Simulation summary

At the transition-state theory on RPBE level, a single Au atom adsorbed at the B step edge (triangular microfacet) of Co(0001) (remark: the same calculation in r2SCAN+rVV10 missed its lab check on barriers; a lower route may have been missed; the prefactor is assumed, and may be tenfold off) shows a per-path rate constant for interlayer exchange down the step at 25 °C of 4800 s⁻¹, a per-path rate constant for interlayer exchange down the step at 100 °C of 220000 s⁻¹, a per-path rate constant for interlayer exchange down the step at 250 °C of 1.8e+07 s⁻¹ and a per-path rate constant for interlayer exchange down the step at 400 °C of 2e+08 s⁻¹.
At the rev-vdW-DF2 level, BH3* → BH2* + H* on Rh(111) with 2.5 nm⁻² of preadsorbed N,N'-dimethylacetamidinate (1.57 nm² cell, Me-amd: N,N'-dimethylacetamidinate) shows a breaking B-H bond distance at the TS of 2.09 Å, a magnitude of the imaginary vibrational wavenumber at the saddle point, slab kept rigid of 231 cm⁻¹, a net QTAIM charge on the adsorbate in the transition state of -0.02 e and a change in forward activation energy on including zero-point energy of -0.06 eV.
At the HSE06 level, the Ga_Si-Pt_Si complex in Si (lowest-energy configuration for each charge state) shows a relaxation volume of the defect with charge +1, electron chemical potential at the VBM of 2.1 Å3, a relaxation volume at charge +1, Fermi level at the bottom of the conduction band of -0.7 Å3, a strain derivative of the defect formation energy, dE_f/dε, for biaxial tension in the (001) plane, q = +1, EF at the VBM of -16 meV/%, a strain derivative of the defect formation energy for uniaxial stress along [110] (tensile strain positive), charge state +1, EF at the VBM, minimum over defect orientations of -13 meV/% and a max. dE_f/dε over orientations (uniaxial stress ∥ [110], tensile ε > 0, q = +1, EF = E_VBM) of -2 meV/%.
According to transition-state theory on RPBE//r²SCAN+rVV10, the reaction NH2* + H2O2 → OOH* + NH3 (surface group's replacement) on AlN(10-10) terminated by Al–NH2 and N–H groups (one per surface Al and N, respectively) (slab area 0.93 nm² per cell) (remark: not checked against measurements; other bonds change too) has a base-10 logarithm of the forward reaction rate (s⁻¹ per vacant site) for the gaseous reactant at 1 Torr and 100 °C of -11.5, a base-10 logarithm of the forward reaction rate (s⁻¹ per vacant site) for the gaseous reactant at 1 Torr and 200 °C of -9.0, a base-10 logarithm of the forward reaction rate (s⁻¹ per vacant site) for the gaseous reactant at 1 Torr and 300 °C of -7.3, a base-10 logarithm of the forward reaction rate (s⁻¹ per vacant site) for the gaseous reactant at 1 Torr and 400 °C of -6.2 and a log10 of the first-order rate constant in s⁻¹ for barrier crossing from the adsorbed state at 100 °C of -1.8.
According to RPBE//rev-vdW-DF2, N2(ads) → 2 N(ads) on Ir(100) (remark: not checked against measurements) has a reaction energy at infinite separation of the adsorbed species of 0.73 eV.
According to ωB97M-V//ωB97X-D3(BJ), the gas-phase dissociation SiF3(iPr-amd)⁺ → SiF2(iPr-amd)⁺ + F (iPr-amd: N,N'-diisopropylacetamidinato) (remark: not checked against measurements) has an energy of dissociation at 0 K of 3.17 eV.
According to HSE06 on r²SCAN geometries, an O atom (neighbours Zn at 1.99 Å (which has 4 O), Zn at 2.03 Å (4 O), In at 2.11 Å (5 O), In at 2.12 Å (5 O); 2.42 Å from the defect) at interstitial H (charge -1; as H on metal; nearest metals Zn at 1.8 Å, In at 2.0 Å, Zn at 2.6 Å, Ga at 2.8 Å and Ga at 2.9 Å) in amorphous mixed oxide of indium, gallium and zinc in the atomic proportions 1:3:2 (remark: such values missed their lab check; a learned potential made the glass; usually not the lowest form at this charge) has an electric quadrupole coupling constant C_Q of the O-17 nucleus of -1.58 MHz and an asymmetry parameter of the nuclear quadrupole interaction of 0.76.
At the transition-state theory on RPBE//r²SCAN+rVV10 level, the etch step (*O)SiF3 + COF2(g) → *OCOF + SiF4(g) (COF2 breaking the last Si-O back bond; once the site has reacted with 2 HF) on amorphous SiO2 with 4.1 F per nm² (at the Si that starts bonded to F at 1.56, F at 1.57, F at 1.57 and O at 1.60 Å, whose 1.60 Å bond breaks, 1.45 nm² cell) (remark: r2SCAN+rVV10 missed its lab check on barriers; one patch of a glass that a learned potential made; one site of one small amorphous model; the surface is metastable, as it has a lower form) shows a base-10 logarithm of the reaction rate in s⁻¹ per unoccupied site, starting from the gaseous reactant at 1 Torr and 25 °C of -56.4, a base-10 logarithm of the reaction rate in s⁻¹ per unoccupied site, starting from the gaseous reactant at 1 Torr and 250 °C of -32.4 and a base-10 logarithm of the reaction rate in s⁻¹ per unoccupied site, starting from the gaseous reactant at 1 Torr and 600 °C of -19.5.
At the transition-state theory on r²SCAN+rVV10 level, the reaction Si-O + NH3 → Si-NH2 + H-O of one molecule with one Si-O bond in TiSi2O6 in non-crystalline form (representative scissile bond of 1.61 Å, attacked Si center 4-fold coordinated by O, departing O 2-fold by Si with a bond angle of 134°) (remark: not checked against measurements; a learned potential made the glass; other bonds change too; includes the molecule's move from another atom, where it may react more easily; the attacked bond doesn't fully break; no tunnelling or back reaction) shows a pre-exponential factor including the ZPE term at 25 °C (log10 of the value in s⁻¹) of 14.2, a pre-exponential factor including the ZPE term at 400 °C (log10 of the value in s⁻¹) of 13.4 and a pre-exponential factor including the ZPE term at 900 °C (log10 of the value in s⁻¹) of 13.2.
According to HSE06, the Mg_Si-Sc_Si complex in 4H-SiC (4H polytype, charge 0, spin 3/2, on the hexagonal site of Si and the quasi-cubic site of Si, about Cs symmetry, nucleus: Sc with 4 C at 2.10 to 2.15 Å, part of the defect, 2.1 Å from the atom with the most spin) (remark: the ground state is unsure) has a site spin magnetisation (Voronoi-cell integration) of 0.068 electrons, a net s-electron spin within the atom's projector augmented-wave sphere of 0.003 electrons, a Np↑ − Np↓ in the atom's PAW sphere of 0.021 electrons and an integrated d spin density inside the atomic PAW sphere of 0.068 electrons.
At the DD-PBE0 on HSE06 geometries level, Mo on In's site next to N on O's site in bixbyite In2O3 in Ia-3 (charge +1, spin 1/2, on the In site with 6 O at a mean 2.19 Å, about C1 symmetry) shows a total spin population on the In atoms of 0.03 electrons, a total spin population on the Mo atoms of 0.88 electrons, a total spin population on the N atoms of -0.06 electrons and a total spin population on the O atoms of 0.16 electrons.
According to PBEsol, diffusion of the interstitial Cu along the Σ5 (001) twist grain boundary in rock-salt TiN (remark: not checked against measurements) has a migration energy along [310] of 5.28 eV, a migration energy along [-130] of 5.28 eV, a migration barrier along the easiest direction, referenced to bulk of 4.01 eV and a migration barrier in the easiest direction minus the bulk's, plus the segregation energy of -3.18 eV.